Simulation summary

r²SCAN + harmonic transition-state theory run on an As dangling bond (backed by two Ga) near the interface of Al2O3 on As-terminated GaAs(001), 0.7 Å into the GaAs from interface 1, the upper As-terminated (001) face of GaAs against Al2O3, total charge 0, reaction: As-H + H′2 → As-H′ + HH′ (remark: one path at one site in one model; an end point may not be fully relaxed; more than one step, with one saddle converged; only H's modes are counted, with one too many at the saddle; no tunnelling; not checked against measurements) finished: kH/kD for the forward reaction at 125 °C = 2.2, kH/kD for the forward reaction at 400 °C = 1.4
r2SCAN run on a-InGaZnO (In:Ga:Zn = 5:1:3), O atom (bonded to 2 In and 2 Zn at 1.97 to 2.09 Å), defect-free, melt-quenched sample 5 (remark: such values missed their lab check; a learned potential made the glass; the sign means little, as η is near 1) finished: ¹⁷O NMR quadrupolar coupling parameter C_Q = 2.39 MHz, ηQ = 0.95
r²SCAN on HSE06 geometries run on wurtzite AlN in P63mc, Ge on Al's site next to Ge on Al's site, charge +1, spin 1/2, about Cs symmetry, nucleus: N with 3 Al at 1.87 to 1.91 Å and 1 Ge at 1.96 Å, 1.96 Å from the atom with the most spin (remark: this charge is never the stable one) finished: ¹⁴N quadrupole coupling constant e²qQ/h = 1.52 MHz, Voronoi spin population of the atom = 0.133 electrons
r2SCAN run on cubic scandium nitride (ScN) in Fm-3m, under uniaxial tension along [110], all other stress components relaxed (remark: past the first instability in r2SCAN) finished: strain energy at 7.5% tensile strain = 69.5 meV atom⁻¹, strain energy at 10% tensile strain = 117.3 meV atom⁻¹, strain energy at 12.5% tensile strain = 174.0 meV atom⁻¹, strain energy at 15% tensile strain = 237.7 meV atom⁻¹, strain energy at 17.5% tensile strain = 306.9 meV atom⁻¹, strain energy at 20% tensile strain = 380.2 meV atom⁻¹
r2SCAN run on Ar at the symmetric [1-210] tilt grain boundary with (10-12) boundary plane in hcp Ru, one impurity atom per 0.69 nm² (remark: only its sign was checked against measurements) finished: Rice-Wang embrittlement energy per solute atom, signed negative for embrittlers and positive for cohesion enhancers, solute not redistributed after cleavage = -5.34 eV, change in work of separation per unit area (solute left in its as-cleaved position) = -1.25 J/m^2
PBEsol on r²SCAN+rVV10 geometries run on unsupported orthorhombic GeO2(001) film (α-PbO2 type, Pbcn, 6 cation layers), 2×1 slab with HF adsorbed on both sides, 2 per 46 Å² on each, indexed to a 4.3 × 5.3 × 4.8 Å cell (remark: not checked against measurements; sensitive to the arrangement of H) finished: unsigned vacuum potential jump ΔV_vac between opposite faces = 0.00 eV
r2SCAN run on a-InGaZnO (In:Ga:Zn = 2:1:3), O atom (bonded to 1 In and 3 Zn; 2.91 Å from the defect) at an O vacancy holding two H (charge 0; as two H on metals; the missing O was bonded to 4 In; nearest metals In at 2.2 Å, In at 2.3 Å, In at 2.4 Å, In at 2.8 Å and Zn at 3.0 Å) (remark: not checked against measurements; a learned potential made the glass; with the core hole its sign may differ) finished: O 1s BE shift (initial state only) vs. mean O BE of the defect-free film = -0.16 eV, initial-state chemical shift of the O 1s XPS binding energy from the same atom's defect-free value = 0.07 eV
PBEsol ΔSCF on r²SCAN+rVV10 geometries run on clean hexagonal La2O3(0001), O atom (bonded to C, and to La of the surface; accepting an H bond from O) of intact adsorbed acetylacetone (enol), coverage 0.83 × 10¹⁴ cm⁻² (remark: its lab check passed, but had no case like this; at best metastable, as a reacted form is lower; a little less sure, as it converged slowly) finished: O 1s BE (vs. E_vac of the adsorbate-free surface, one-point calibration to experiment) = 535.50 eV
r²SCAN ΔSCF on r²SCAN+rVV10 geometries run on clean Pt(111), surface Pt atom (bonded to 9 Pt, and to Si of the adsorbate; 0.2 Å above the adsorbate-free surface's top heavy atom; one of 2 alike) beside the adsorbed product of the step SiMe3* → SiMe2* + Me* (earlier: SiMe3(NMe2) dissociates at its bond to NMe2), coverage 0.94 × 10¹⁴ cm⁻² (remark: its lab check passed, but had no case like this; the program warned about the relaxation's electronic state; the product may have lower forms) finished: Pt 4f7/2 BE (vs. EF, one-point calibration to experiment) = 71.41 eV, XPS chemical shift of Pt 4f7/2 from the substrate component = 0.35 eV, initial-state Pt 4f7/2 chemical shift referenced to the substrate signal = -0.10 eV, screening component of the substrate-referenced platinum 4f7/2 binding-energy shift = 0.45 eV
HSE06 on r²SCAN geometries run on amorphous Ga-Zn-O with Ga:Zn = 5:1, O atom (bonded to 2 Ga and 1 Zn; 2.94 Å from the defect) at an O vacancy holding two H (charge 0; as two H on metals; the missing O was bonded to 3 Ga; nearest metals Ga at 1.8 Å, Ga at 2.1 Å, Ga at 2.2 Å, Ga at 3.1 Å and Zn at 3.4 Å) (remark: such values missed their lab check; a learned potential made the glass) finished: ¹⁷O NMR quadrupolar coupling parameter C_Q = 4.69 MHz
PBE0-D3(BJ)//ωB97X-D3(BJ) run on the gas-phase oxidative addition Cu(hfac) + CH3CH2I → Cu(C2H5)(hfac)I, hfac: hexafluoroacetylacetonate (remark: the same calculation in ωB97M-V missed its lab check on activation energies; backside and radical paths weren't searched) finished: activation enthalpy at 298 K relative to the separated reactants on the singlet surface = -48.0 kJ mol⁻¹
DD-PBE0 on HSE06 geometries run on diamond cubic Si in Fd-3m, Se on Si's site next to interstitial H, charge 0, spin 1/2, about C3v symmetry, nucleus: Si with 4 Si at 2.35 to 2.36 Å, 3.86 Å from the atom with the most spin, mean of 3 alike (remark: the cell is far too small for this state) finished: Voronoi spin population of the atom = 0.009 electrons
r²SCAN+rVV10 run on H-adsorbed Ag(111) (θ = 6.9 H/nm², initially adsorbate-free surface), removal of one surface atom as Ag(g), simulation cell with a 0.86 nm² cross-section parallel to the surface (remark: not checked against measurements; an upper bound) finished: ΔE_removal at the most favorable site found, with any ligands drawn from the surface = 3.96 eV
rev-vdW-DF2 run on reaction 3 HfSi(s) + SiH3CH3(g) → 2 HfSi2(s) + HfC(s) + 3 H2(g) (remark: not checked against measurements) finished: ΔE_rxn (electronic) = -0.06 eV, reaction free energy ΔG(T = 200 °C, pi = 1 bar for each gas) = -1.36 eV, reaction free energy ΔG(T = 300 °C, pi = 1 bar for each gas) = -1.55 eV, reaction free energy ΔG(T = 400 °C, pi = 1 bar for each gas) = -1.76 eV
RPBE + transition-state theory with r²SCAN vibrations run on vacant Si site at the Pd-terminated (11-20) facet of Pd2Si (structure type Fe2P), unreconstructed surface, lowest-energy termination (remark: the same calculation in r2SCAN missed its lab check on pure metals' adatoms; its lowest form is Pd vacancy plus Pd on Si's site; the vibrations may not be converged with the k-points; a lower path may exist; this ideal face wouldn't be stable in equilibrium; the crystal distorts easily, so it may depend on the cell; may be far off, as the crystal is nearly unstable) finished: log₁₀(D∥ / cm² s⁻¹) of the defect at 300 °C, parallel to [001] = -5.4, log10(δD_s / cm³ s⁻¹) at 100 °C along [001], stoichiometric crystal = -29.8, log10(δD_s / cm³ s⁻¹) at 300 °C along [001], stoichiometric crystal = -23.9, log10(δD_s / cm³ s⁻¹) at 400 °C along [001], stoichiometric crystal = -22.2
RPBE//r²SCAN+rVV10 run on H/InN(000-1), reaction InCH3(g) + H* → InH(CH3)* (insertion in a surface bond) at a surface N atom, 3/4 ML H, 1.30 nm² supercell (remark: not checked against measurements) finished: E_ads before reaction (negative = bound) = -0.56 eV, reaction energy from separated reactants to product = 0.12 eV
HSE06 on r²SCAN geometries run on a-InGaZnO (In:Ga:Zn = 1:3:2), O atom (bonded to 1 In and 3 Zn; to 1 In and 2 Zn without the defect; 3.41 Å from the defect) at an O vacancy (charge 0; the missing O was bonded to 1 In, 2 Ga and 1 Zn; nearest metals In at 1.6 Å, Ga at 2.0 Å, Zn at 2.1 Å, Ga at 2.2 Å and Zn at 3.6 Å) (remark: such values missed their lab check; a learned potential made the glass) finished: ¹⁷O NMR quadrupolar coupling parameter C_Q = -2.64 MHz
harmonic transition-state theory on optB88-vdW//rev-vdW-DF2 run on SiH2Cl2(ads) → SiH2Cl(ads) + Cl(ads) over O-precovered (12.3 per nm²) Ru/Si-terminated RuSi(110) of the CsCl type, 0.97 nm² of surface per periodic cell (remark: the same calculation in rev-vdW-DF2 missed its lab check on clean surfaces' barriers; the layer has a lower arrangement that the search missed; the surface itself rearranges; the layer rearranges into a higher form than its reference, and a lower one may exist; the search may have missed a lower arrangement of the layer; may include a further rebuilding of the surface; only an estimate, as no saddle converged) finished: log10 of the reactive sticking probability at 300 °C, assuming no blocking by the layer = -18.4
r²SCAN+rVV10 run on perovskite cell of 8 SrTiO3 units with 4 of its strontium atoms replaced by barium, one quasi-random cell, (110) film at 0% biaxial strain, space group Cc, pseudocubic axes a ≤ b (remark: not checked against measurements; for one orientation of the dopants; omits the quantum motion that keeps real SrTiO3 non-polar; includes local shifts around the defects) finished: mean Ti polar displacement along the a axis = 0.076 Å, mean polar displacement Δ_Ti along b = 0.076 Å, mean Ti polar displacement along the c axis = 0.076 Å
r²SCAN+rVV10 run on OH-terminated α-cristobalite SiO2(101) with 4.9 single Si-OH groups per nm², band of the umbrella of CH3 bonded to O (3 modes per cell) at the reacting site after the step Hf-O-H* + Ti(OMe)4 → Hf-O-Ti(OMe)3* + MeOH (earlier: HfCl4 binds at O-H and loses Cl as HCl, then H2O replaces the grafted group's Cl with OH, releasing HCl (three times)), cell covering 1.6 square nanometres (remark: not checked against measurements; the product may have lower forms) finished: out-of-plane IR intensity per cell = 1.7 km/mol
PBEsol run on rock-salt phase of Zn0.67Mg0.33O containing 8.33 at.% Na (cation basis) with a compensating O-site vacancy fraction of 4.17%, fully relaxed Zn28Mg16Na4O46 supercell, one special quasi-random structure (remark: the same calculation in r2SCAN+rVV10 missed its lab check) finished: energy referenced to the wurtzite polymorph = 10.9 meV per formula unit
HISS run on C_Si near the nitrided SiO2/4H-SiC(11-20) interface, 2.3 Å from interface 1 inside the 4H-SiC, coordinated by 3 C and 1 N (remark: one site in one model; one charge is only metastable; the same calculation in HSE06 missed its lab check) finished: ε(0/-1) − E_VBM, 4H-SiC = 3.80 eV, ε(0/-2) − E_VBM, 4H-SiC = 3.83 eV, ε(-1/-2) − E_VBM, 4H-SiC = 3.86 eV
DD-r²SCAN run on rutile tin dioxide in P4_2/mnm, substitutional Hg impurity at the Sn site, M_tot = 1 μ_B at q = -1, M_tot = 0 μ_B at q = -2 (remark: from an extrapolated curve; such barriers missed their lab check, and real ones can be far lower) finished: height of the crossing point above the initial-state minimum in the configuration coordinate diagram, hole capture at q = -2 = 1.32 eV
PBEsol run on diffusion of the pair of substitutional Zr and a vacancy on Si sites along the (112)[1-10] symmetric tilt grain boundary in C11b WSi2 (remark: not checked against measurements) finished: migration energy along [1-10] = 4.26 eV, migration energy along [11-1] = 5.00 eV, minimum migration barrier over directions, relative to the bulk value = 2.53 eV, migration barrier in the easiest direction minus the bulk's, plus the segregation energy = -0.62 eV
r2SCAN run on a-InGaZnO (In:Ga:Zn = 2:3:1), In atom (neighbours O at 2.07, 2.12, 2.20 and 2.23 Å; H at 1.78 Å; nearest metal Ga at 3.02 Å; 1.78 Å from the defect) at an O vacancy with one H 2.6 Å away (charge -1; as H on metal; the missing O was bonded to 3 In; the metals nearest to the vacant site are In at 1.5 Å, In at 2.0 Å, In at 2.3 Å, Ga at 3.1 Å and Zn at 3.2 Å) (remark: such values missed their lab check, which had only other elements; a learned potential made the glass; metals trap two of the electrons, and in HSE06 such forms are almost never as stable as charge +1) finished: C_Q (e²qQ/h) of ¹¹⁵In = -339 MHz, ηQ = 0.47
r²SCAN on HSE06 geometries run on diamond (carbon), Ag on a lattice site, charge -1, spin 1, about C3v symmetry, nucleus: C with 3 C at 1.47 to 1.50 Å and 1 Ag at 1.90 Å, 1.9 Å from the atom with the most spin, mean of 3 alike (remark: in a test radical the isotropic part was over 25% off the all-electron value) finished: isotropic ¹³C hyperfine coupling constant = 36.8 MHz, anisotropic ¹³C HFC A_aniso (A∥ = A_iso + 2A_aniso) = 22.7 MHz
RPBE on rescaled rev-vdW-DF2 geometries run on I in place of one Al atom 4.2 Å below the Al/Ru-terminated RuAl(110) surface (remark: the same calculation in rev-vdW-DF2 missed its lab check on pure metals) finished: formation energy of substitutional I on the Al site relative to HI(g) − 1/2 H2(g) and Al(s) = 3.74 eV
r²SCAN+rVV10 run on polar orthorhombic (Pca21) HfO2 with Sr on 3.12% of the cation sites and Mo on 3.12% of the cation sites, stress-free, one quasi-random Hf30SrMoO64 cell, uniform polarization reversal with oxygen crossing the cation planes, through Pbcm (remark: this method missed its lab check; real films switch at far lower fields) finished: intrinsic coercive field from the maximum slope of the switching path, forward = 17.7 MV/cm, intrinsic Ec from the steepest slope of the path (backward) = 19.1 MV/cm
r2SCAN run on Ga dangling bond (backed by three N) with added NH2 near the interface of Al2O3 on Al0.25Ga0.75N(0001), depth 0.8 Å in the Al0.25Ga0.75N, Ga-polar (0001) face against Al2O3, interface 1 (remark: one site in one model; the site was built around H, so may be tight; a lower structure may be missing; its depth differs with its charge; not checked against measurements) finished: binding energy with respect to a gas-phase NH2 radical, positive when bound, with charge q = +1 before and after = 1.14 eV, E_bind (> 0 for bound) with respect to free NH2•, EF at VBM(Al0.25Ga0.75N) = 1.14 eV
PBE0-D3(BJ) on r²SCAN+rVV10 geometries run on GeS2 (amorphous), reaction S-S + NH3 → S-NH2 + H-S of one molecule with one S-S bond, minimum from a search over such bonds (remark: barely checked against measurements; a learned potential made the glass; probably about 0.2 eV too low, to judge by coupled cluster on molecules) finished: ETS (vs. free gas + empty glass) = 0.46 eV
optB88-vdW//rev-vdW-DF2 run on CO adsorbed on Mo(110) precovered with 11.6 C per nm², 1.12 nm² cell (remark: the same calculation in rev-vdW-DF2 missed its lab check on clean surfaces; the surface itself rearranges; the layer rearranges into a lower form than its reference; the search may have missed a lower arrangement of the layer; may include a further rebuilding of the surface) finished: binding energy to the surface (negative if bound) = -1.76 eV, ΔE_ads relative to the clean surface (positive = weaker adsorption) = 0.15 eV
r²SCAN+rVV10//rev-vdW-DF2 run on the reaction SiH2Cl2* → SiH2Cl* + Cl* on Si-terminated NiSi2(111) precovered with 1.7 PF3 per nm², 1.15 nm² cell (remark: the same calculation in rev-vdW-DF2 missed its lab check on clean surfaces' barriers; only an estimate, as no saddle converged) finished: TS energy shift, covered minus clean surface, gas-referenced = -0.09 eV